First-principles data

[HSE06 with spin–orbit coupling] hexagonal MoSeS (molybdenum sulfoselenide) (P-6m2, #187), electrons as charge carriers: Seebeck coefficient at 600 K and a carrier concentration of 1e+18 cm⁻³ = -581 uV/K, Seebeck coefficient at 600 K and a carrier concentration of 1e+19 cm⁻³ = -383 uV/K, Seebeck coefficient at 600 K and a carrier concentration of 1e+20 cm⁻³ = -186 uV/K, Seebeck coefficient at 600 K and a carrier concentration of 1e+21 cm⁻³ = -43 uV/K
[r2SCAN with spin–orbit coupling] tetragonal MgZn2F6 (magnesium zinc fluoride) (P4_2/mnm, #136), electrons as charge carriers: Seebeck coefficient at 600 K and a carrier concentration of 1e+18 cm⁻³ = -493 uV/K, Seebeck coefficient at 600 K and a carrier concentration of 1e+19 cm⁻³ = -298 uV/K, Seebeck coefficient at 600 K and a carrier concentration of 1e+20 cm⁻³ = -123 uV/K
[HSE06 with spin–orbit coupling] tetragonal K3SiF7 (P4/mbm, #127), p-type conduction (remark: The holes are so heavy that they may hop rather than move in bands, which the calculation assumes): Seebeck coefficient at 600 K and a carrier concentration of 1e+18 cm⁻³ = 883 uV/K, Seebeck coefficient at 600 K and a carrier concentration of 1e+19 cm⁻³ = 685 uV/K, Seebeck coefficient at 600 K and a carrier concentration of 1e+20 cm⁻³ = 486 uV/K, Seebeck coefficient at 600 K and a carrier concentration of 1e+21 cm⁻³ = 286 uV/K
[r2SCAN with spin–orbit coupling] hexagonal AuInS2 (gold indium sulfide) (P6_3/mmc, #194), electrons as charge carriers: Seebeck coefficient at 600 K and a carrier concentration of 1e+18 cm⁻³ = -440 uV/K, Seebeck coefficient at 600 K and a carrier concentration of 1e+19 cm⁻³ = -258 uV/K, Seebeck coefficient at 600 K and a carrier concentration of 1e+20 cm⁻³ = -138 uV/K
[r2SCAN with spin–orbit coupling] tetragonal InAlSb2 (indium aluminum antimonide) (P-4m2, #115), electrons as charge carriers (remark: The undoped crystal's own electrons and holes change the coefficient by 10 μV/K or more up to 10¹⁸ per cm³ at 900 K, and the second set's often at heavier doping and lower temperature too. Those values hang on the gap, and on giving electrons and holes the same relaxation time. r2SCAN usually makes a gap too narrow. HSE06 gives these bands a gap of 1.02 eV): Seebeck coefficient at 600 K and a carrier concentration of 1e+18 cm⁻³ = -476 uV/K, Seebeck coefficient at 600 K and a carrier concentration of 1e+19 cm⁻³ = -288 uV/K, Seebeck coefficient at 600 K and a carrier concentration of 1e+20 cm⁻³ = -143 uV/K, Seebeck coefficient at 600 K and a carrier concentration of 1e+21 cm⁻³ = -73 uV/K
[r2SCAN with spin–orbit coupling] orthorhombic CsAgBr2 (cesium silver bromide) (Cmcm, #63), electrons as charge carriers: Seebeck coefficient at 600 K and a carrier concentration of 1e+18 cm⁻³ = -444 uV/K, Seebeck coefficient at 600 K and a carrier concentration of 1e+19 cm⁻³ = -251 uV/K, Seebeck coefficient at 600 K and a carrier concentration of 1e+20 cm⁻³ = -92 uV/K
[HSE06 with spin–orbit coupling] kesterite Ag2ZnSiSe4, p-type conduction: Seebeck coefficient at 600 K and a carrier concentration of 1e+18 cm⁻³ = 724 uV/K, Seebeck coefficient at 600 K and a carrier concentration of 1e+19 cm⁻³ = 526 uV/K, Seebeck coefficient at 600 K and a carrier concentration of 1e+20 cm⁻³ = 332 uV/K, Seebeck coefficient at 600 K and a carrier concentration of 1e+21 cm⁻³ = 155 uV/K
[HSE06 with spin–orbit coupling] orthorhombic SrYAl3O7 (strontium yttrium aluminum oxide) (Cmm2, #35), p-type conduction (remark: The holes are so heavy that they may hop rather than move in bands, which the calculation assumes): Seebeck coefficient at 600 K and a carrier concentration of 1e+18 cm⁻³ = 778 uV/K, Seebeck coefficient at 600 K and a carrier concentration of 1e+19 cm⁻³ = 580 uV/K, Seebeck coefficient at 600 K and a carrier concentration of 1e+20 cm⁻³ = 382 uV/K, Seebeck coefficient at 600 K and a carrier concentration of 1e+21 cm⁻³ = 191 uV/K
[HSE06 with spin–orbit coupling] CsCa(NO2)3 (R3), holes (remark: The holes are so heavy that they may hop rather than move in bands, which the calculation assumes): Seebeck coefficient at 600 K and a carrier concentration of 1e+18 cm⁻³ = 831 uV/K, Seebeck coefficient at 600 K and a carrier concentration of 1e+19 cm⁻³ = 633 uV/K, Seebeck coefficient at 600 K and a carrier concentration of 1e+20 cm⁻³ = 434 uV/K, Seebeck coefficient at 600 K and a carrier concentration of 1e+21 cm⁻³ = 235 uV/K
[HSE06 with spin–orbit coupling] tetragonal Li6Si2O7 (hexalithium disilicate) (P-42_1m, #113), p-type conduction (remark: The holes are so heavy that they may hop rather than move in bands, which the calculation assumes): Seebeck coefficient at 600 K and a carrier concentration of 1e+18 cm⁻³ = 848 uV/K, Seebeck coefficient at 600 K and a carrier concentration of 1e+19 cm⁻³ = 650 uV/K, Seebeck coefficient at 600 K and a carrier concentration of 1e+20 cm⁻³ = 452 uV/K, Seebeck coefficient at 600 K and a carrier concentration of 1e+21 cm⁻³ = 254 uV/K
[r2SCAN with spin–orbit coupling] monoclinic LaY3Sc4O12 (lanthanum yttrium scandium oxide) (Pm, #6), electrons as charge carriers: Seebeck coefficient at 600 K and a carrier concentration of 1e+18 cm⁻³ = -735 uV/K, Seebeck coefficient at 600 K and a carrier concentration of 1e+19 cm⁻³ = -537 uV/K, Seebeck coefficient at 600 K and a carrier concentration of 1e+20 cm⁻³ = -340 uV/K, Seebeck coefficient at 600 K and a carrier concentration of 1e+21 cm⁻³ = -153 uV/K
[r2SCAN with spin–orbit coupling] orthorhombic GeSb2Te4 (GST-124) (Pbam, #55), p-type conduction (remark: The undoped crystal's own electrons and holes change the coefficient by 10 μV/K or more up to 10¹⁸ per cm³ at 300 K, up to 10²⁰ at 600 K and up to 10²⁰ at 900 K, and the second set's often at heavier doping and lower temperature too. Those values, of which some even have their sign reversed, hang on the gap, and on giving electrons and holes the same relaxation time. r2SCAN usually makes a gap too narrow. HSE06 gives these bands a gap of 0.38 eV): Seebeck coefficient at 600 K and a carrier concentration of 1e+18 cm⁻³ = -7 uV/K, Seebeck coefficient at 600 K and a carrier concentration of 1e+19 cm⁻³ = 92 uV/K, Seebeck coefficient at 600 K and a carrier concentration of 1e+20 cm⁻³ = 221 uV/K, Seebeck coefficient at 600 K and a carrier concentration of 1e+21 cm⁻³ = 75 uV/K